We ran optB88-vdW//r²SCAN+rVV10 on the reaction C5HF6O2* + H2O → Hhfac + OH* at a full inhibitor layer of hexafluoroacetylacetone (enol) (bound by Hhfac → C5HO2F6* + ½ H2; 2.7 per nm²) on bare Cu(111) (1.48 nm² cell) (remark: r2SCAN+rVV10 missed its lab check on layers' densities and losses; includes a rearrangement of the surface) and found that its activation barrier from the adsorbed state is 1.07 eV.

When a C atom (bonded to 3 H and C) of intact adsorbed acetylacetone (enol) on bare RuAl(110) (coverage 1.00 per nm²) is calculated with r²SCAN on r²SCAN+rVV10 geometries, the Bader charge on C in the ground state is -0.01 e, the Bader charge on C in the core-hole state, including the charge of the hole is -1.12 e and the Bader electron gain ΔN of the adsorbate in response to core ionization (overestimates the transferred charge) is 0.57.

We ran ωB97M-V//r²SCAN+rVV10 on acetic acid adsorbed on Si(100)-(2×1), with one H on each dimer atom (molecularly adsorbed at 0.85 per nm²) (remark: not checked against measurements; at best metastable, as a reacted form is lower in r2SCAN+rVV10) and found that its adsorption energy, defined as E(adsorbate/surface) − E(surface) − E(free adsorbate) is -0.44 eV.

We ran ωB97M-V//r²SCAN+rVV10 on the etch step (*O)Si(CH3)3 + HI(g) → (*O)SiI(CH3)2 + CH4(g) (HI replacing CH3) on SiO<sub>2</sub>(101) (α-cristobalite) with a trimethylsilyl (TMS) coverage of 2.4 nm⁻², bound through O, and an OH coverage of 2.4 nm⁻² (A = 1.63 nm² per surface cell) (remark: not checked against measurements) and found that its adsorption energy of the reactant in the initial state, negative when bound is -0.19 eV, its reaction energy ΔE = E(separated products) − E(separated reactants) is -1.01 eV, its ΔE (separated reactants → separated products, best site) is -1.05 eV, its ΔE<sub>rxn</sub> (separated reactants → adsorbed products, before desorption) is -1.23 eV and its E<sub>des</sub>(product) is 0.22 eV.

When a Ga atom (with a share of the trapped electrons; neighbours O at 1.85, 1.87 and 1.90 Å; nearest metal In at 2.65 Å; 1.79 Å from the defect) at an O vacancy (charge 0; the missing O was bonded to 3 In and 1 Ga; nearest metals In at 1.7 Å, Ga at 1.8 Å, In at 2.4 Å, In at 2.6 Å and Zn at 3.3 Å) in low-density amorphous InGaZnO<sub>4</sub> (5.53 g/cm³) is calculated with HSE06 ΔSCF on r²SCAN geometries (remark: not checked against measurements; a learned potential made the glass), the Ga 2p core-level shift (CLS) from the mean Ga binding energy in the pristine film is -0.66 eV.

When the surface reaction Ti(NH<sub>2</sub>)F<sub>4</sub>_ads → TiF<sub>4</sub>_ads + NH<sub>2</sub>_ads at the N/Ti-terminated (100) surface of TiN is calculated with r²SCAN+rVV10//rev-vdW-DF2 (remark: the same calculation in rev-vdW-DF2 missed its lab check), the activation barrier relative to the adsorbed reactant is 1.36 eV.

When CaGa [Cmcm] (r2SCAN structure, axes a < c < b) is calculated with DFT-r2SCAN (remark: the lattice has imaginary phonons at 295 K in one or more functionals), the G/A (ballistic) across (111) is 0.478 ×10¹⁵ S/m².

We ran DFT-HSE06 on a pair made of P incorporated on the Si sublattice and P incorporated on the Si sublattice in β-silicon nitride (charge -1, spin 1/2, about C1 symmetry, nucleus: Si with 4 N at 1.73 to 1.76 Å, 2.99 Å from the atom with the most spin) (remark: this charge is never the stable one; the isotropic part lacks core polarization) and found that its ²⁹Si A-tensor principal component of least magnitude is -32.0 MHz, its intermediate-magnitude principal value of the ²⁹Si hyperfine tensor is -32.4 MHz and its ²⁹Si principal hyperfine coupling constant of largest magnitude is -37.1 MHz.

We ran rev-vdW-DF2 on the splitting of surface-bound Ir(CH<sub>3</sub>NC(CH<sub>3</sub>)NCH<sub>2</sub>)(CO)<sub>2</sub> into Ir(CO)<sub>2</sub> and CH<sub>3</sub>NC(CH<sub>3</sub>)NCH<sub>2</sub> adsorbates on the aluminum/iridium-terminated (110) face of IrAl and found that its Ir-N bond length in the transition state (breaking bond) is 2.79 Å, its magnitude of the imaginary frequency at the transition state in the rigid-slab approximation is 48 1/cm, its q<sub>Bader</sub>(ads) at the TS is -1.48 e and its ΔZPE‡ (forward) is -0.02 eV.

When purple plague (AuAl<sub>2</sub>) is calculated with PBEsol + Boltzmann transport (remark: the same calculation in r2SCAN missed its lab check), the intrinsic (phonon-limited) resistivity ρ at 295 K is 5.74 uOhm cm, the intrinsic (phonon-limited) resistivity ρ at 373 K is 7.49 uOhm cm and the intrinsic (phonon-limited) resistivity ρ at 673 K is 14.1 uOhm cm.

We ran r²SCAN ΔSCF on r²SCAN+rVV10 geometries on an O atom (bonded to H and C, and to Ir of the surface; donating an H bond to O) of intact adsorbed EtOH on (2×2) phase of fcc-site O on Ir(111) at 1/4 ML coverage (surface coverage 0.98 nm⁻²) (remark: not checked against measurements) and found that its core-level O 1s binding-energy shift (relative to O bonded to H and C in gaseous EtOH, after adding the adsorbate-free surface's work function) is -0.38 eV, its initial-state part of the O 1s shift (relative to O bonded to H and C in gaseous EtOH, after adding the adsorbate-free surface's work function) is 2.86 eV and its final-state (screening) part of the O 1s shift (relative to O bonded to H and C in gaseous EtOH, after adding the adsorbate-free surface's work function) is -3.24 eV.

When interstitial nitrogen at an asymmetric 70° grain boundary in hexagonal close-packed ruthenium, boundary planes (10 -6 -4 1)/(8 -6 -2 -9) (MLFF-screened site, rank 2 out of 130 counting from the most stable, areal solute concentration 0.99 atoms/nm²) is calculated with LAK + Landauer transport (remark: the same calculation in r2SCAN missed its lab check on pure metals' clean boundaries), the increase in resistance-area product over the clean boundary is 0.008 fΩ m², the area-normalized resistance is 0.773 fΩ m², the average electron reflection coefficient, incident from the (10 -6 -4 1) grain is 52.1 %, the average electron reflection coefficient, incident from the (8 -6 -2 -9) grain is 57.9 % and the Landauer conductance per unit cross-sectional area is 0.7111 ×10¹⁵ S/m².